Computed values

Task: estimate the r²SCAN result for tetragonal Li2RbF3 (I4/mmm, No. 139).
Answer: energy of formation -3.05 eV/atom